scalar-relativistic LDA gives an isolated pair of neutral Se and Hg atoms (lowest electronic state found, relative to the separate atoms) (remark: not checked against measurements) a V(r = 0.8 Å) of 590.2 eV, a V(r = 0.9 Å) of 361.4 eV, a V(r = 1 Å) of 222.5 eV, a V(r = 1.1 Å) of 138.2 eV, a V(r = 1.2 Å) of 86.62 eV and a V(r = 1.3 Å) of 54.55 eV.
scalar-relativistic MP2 gives an isolated system of one neutral lithium atom and one neutral osmium atom (zero of energy at infinitely separated atoms, lowest electronic state obtained) (remark: not checked against measurements) a V(r = 0.125 Å) of 9473.2 eV, a V(r = 0.15 Å) of 6738.2 eV, a V(r = 0.2 Å) of 3715.5 eV, a V(r = 0.25 Å) of 2257.6 eV, a V(r = 0.3 Å) of 1476.3 eV and a V(r = 0.35 Å) of 1009.4 eV.
scalar-relativistic Hartree-Fock gives an isolated pair of neutral He and Sr atoms (lowest electronic state found, relative to the separate atoms) (remark: not checked against measurements) a V(r = 2.2 Å) of 0.747 eV, a V(r = 2.4 Å) of 0.543 eV, a V(r = 2.6 Å) of 0.411 eV, a V(r = 2.8 Å) of 0.314 eV, a V(r = 3 Å) of 0.239 eV and a V(r = 3.25 Å) of 0.166 eV.
scalar-relativistic ωB97M-V predicts that an isolated system of one neutral rhodium atom and one neutral gold atom (zero of energy at infinitely separated atoms, lowest electronic state obtained) (remark: not checked against measurements) has a V(r = 0.4 Å) of 7984.0 eV, a V(r = 0.45 Å) of 5546.8 eV, a V(r = 0.5 Å) of 3959.0 eV, a V(r = 0.6 Å) of 2170.6 eV, a V(r = 0.7 Å) of 1250.3 eV and a V(r = 0.8 Å) of 730.6 eV.
scalar-relativistic ωB97M-V gives an isolated system of one neutral magnesium atom and one neutral cadmium atom (zero of energy at infinitely separated atoms, lowest electronic state obtained) (remark: not checked against measurements) a V(r = 1.8 Å) of 5.866 eV, a V(r = 2 Å) of 3.251 eV, a V(r = 2.2 Å) of 1.796 eV, a V(r = 2.4 Å) of 0.972 eV, a V(r = 2.6 Å) of 0.505 eV and a V(r = 2.8 Å) of 0.243 eV.
scalar-relativistic LDA predicts that an isolated system of one neutral rhenium atom and one neutral lead atom (zero of energy at infinitely separated atoms, lowest electronic state obtained) (remark: not checked against measurements) has a V(r = 1 Å) of 350.8 eV and a V(r = 1.1 Å) of 223.7 eV.
scalar-relativistic ωB97M-V predicts that an isolated pair of neutral Br and Pd atoms (lowest electronic state found, relative to the separate atoms) (remark: not checked against measurements) has a V(r = 0.7 Å) of 773.8 eV, a V(r = 0.8 Å) of 478.0 eV, a V(r = 0.9 Å) of 295.3 eV, a V(r = 1 Å) of 181.0 eV, a V(r = 1.1 Å) of 111.7 eV and a V(r = 1.2 Å) of 69.77 eV.
scalar-relativistic PBE0 gives an isolated system of one neutral aluminum atom and one neutral palladium atom (zero of energy at infinitely separated atoms, lowest electronic state obtained) (remark: not checked against measurements) a V(r = 1.8 Å) of -0.963 eV and a V(r = 2 Å) of -2.400 eV.
scalar-relativistic PBE0 gives an isolated pair of neutral Fe and Tc atoms (lowest electronic state found, relative to the separate atoms) (remark: not checked against measurements) a V(r = 2 Å) of -0.963 eV.
scalar-relativistic LDA gives an isolated system of one neutral phosphorus atom and one neutral calcium atom (zero of energy at infinitely separated atoms, lowest electronic state obtained) (remark: not checked against measurements) a V(r = 0.15 Å) of 10528.0 eV, a V(r = 0.2 Å) of 6032.7 eV, a V(r = 0.25 Å) of 3819.5 eV, a V(r = 0.3 Å) of 2630.3 eV, a V(r = 0.35 Å) of 1833.2 eV and a V(r = 0.4 Å) of 1292.9 eV.
scalar-relativistic r2SCAN predicts that an isolated system of one neutral chromium atom and one neutral zinc atom (zero of energy at infinitely separated atoms, lowest electronic state obtained) (remark: not checked against measurements) has a V(r = 2 Å) of 1.014 eV, a V(r = 2.2 Å) of 0.080 eV and a V(r = 2.4 Å) of -0.303 eV.
scalar-relativistic CCSD(T) gives an isolated system of one neutral neon atom and one neutral phosphorus atom (zero of energy at infinitely separated atoms, lowest electronic state obtained) (remark: not checked against measurements) a V(r = 0.35 Å) of 997.4 eV, a V(r = 0.4 Å) of 719.5 eV, a V(r = 0.45 Å) of 540.4 eV, a V(r = 0.5 Å) of 421.0 eV, a V(r = 0.6 Å) of 261.3 eV and a V(r = 0.7 Å) of 150.0 eV.